Simulation summary

SCAN predicts that IrNiSi [No. 216] has a DOS within ~0.2 eV of EF of 0.829 states/eV per atom and an average electron speed at the Fermi level of 3.540 10⁵ m/s.
revPBE gives Ta₄Ge₃ [No. 12] a calculated E_gap of 0.00 eV.
PBEsol gives Ru₃Co₄Ni [No. 38] a volume per atom of 11.5 Å³ per atom.
PBE gives Ti2InS3 [P-3m1] a formation energy of -1.11 eV atom⁻¹.
rev-vdW-DF2 predicts that AlB₅N₆ [No. 38] (at 2 GPa) has a volume per atom of 9.1 Å³ per atom.
SevenNet-l3i5 (machine-learned potential) gives HfTi2V2N5 [Immm] (+1.5% shear strain between [100] and [001]) an E_strained − E_unstrained of 0.923 meV/atom and a τ_shear of 1.998 GPa.
PET-OMAD-S (machine-learned potential) predicts that Ni₂Cu₃Al₃ [No. 12] has a volume per atom of 12.2 Å³ per atom.
PBEsol gives Ga₂AlP₃ [No. 9] a formation energy of -0.46 eV atom⁻¹.
LDA predicts that WReSeTe₃ [No. 156] has a DOS within ~0.2 eV of EF of 0.558 states/eV per atom.
PBEsol predicts that PtCu₃ [No. 221] has a C44 of 97.46 GPa, a VRH Poisson's ratio of 0.353, an aggregate compressional wave velocity VP of 4.685 km/s, a transverse acoustic velocity vT in polycrystalline form of 2.233 km/s and a Debye temperature (elastic) of 323.6 K.
PBEsol predicts that Sr₂NbTiO₆ [No. 123] has a volume per atom of 12.4 Å³ per atom.
PBE gives La₂CdS₄ [No. 227] a volume per atom of 29.2 Å³ per atom.
PET-OMAD-S (machine-learned potential) gives MgCdSTe [No. 156] a frequency of the lowest Γ-point optical mode (negative values denote imaginary frequencies) of 38.02 1/cm.
PBE+D3(BJ) gives Al3B5N8 [Pm] a cell parameter a of 4.719 Å, a unit cell dimension b of 2.669 Å, a lattice constant c of 12.34 Å, a crystallographic density Dx of 2.640 g/cm3, a mean nearest-neighbor separation of 1.528 Å and a β (conventional cell) of 90.67 °.
PBEsol gives hcp Y [P63/mmc] a resistivity–mean free path product in the basal plane of 13.90 10⁻¹⁶ Ω m² and a product of resistivity and electron mean free path along the c direction of 6.179 10⁻¹⁶ Ω m².
PBE gives Co₂NiCu [No. 25] (-3.6% biaxial strain in the (001) plane, other dimensions held) a DOS within ~0.2 eV of EF of 0.963 states/eV per atom, an average electron speed at the Fermi level of 2.705 10⁵ m/s, an electron spin polarization in an energy window around EF of -66.84 % and a max. atomic spin moment ms of 1.578 Bohr magnetons.
PBEsol predicts that BSb [No. 186] (remark: without LO-TO splitting) has a highest Γ-point phonon frequency of 620 1/cm.
rev-vdW-DF2 predicts that WMo₃Te₈ [No. 25] (+2% uniaxial strain along [001]) has a cell parameter a of 3.520 Å, a unit cell dimension b of 14.01 Å, a lattice constant c of 6.246 Å, a crystallographic density Dx of 8.042 g/cm3, a mean nearest-neighbor separation of 2.733 Å and a shortest Te–neighbor distance in the first coordination shell of 2.732 Å.
r2SCAN gives Hf₅NbN₆ [No. 10] a volume per atom of 11.4 Å³ per atom.
SevenNet-l3i5 (machine-learned potential) gives GeZrN₂ [No. 166] a frequency of the lowest Γ-point optical mode (negative values denote imaginary frequencies) of -156.2 1/cm.
PBE+D3(BJ) gives Ag₃Ga₃Se₅Te [No. 8] a formation energy of -0.24 eV atom⁻¹.
r2SCAN predicts that AgScBi₂O₇ [No. 119] (at 2.5 GPa) has a calculated E_gap of 0.00 eV.
rSCAN predicts that a sheet of SnGe3Se4 (remark: doubtful: it relaxed to a cell whose proportions differ from the given one's by over 8%) has an E_vac − E_VBM of 4.93 eV.
LDA+U predicts that Pb₃In₂O₅F₂ [No. 139] has a harmonic average of the effective mass of holes over crystal directions of 0.760 m_e.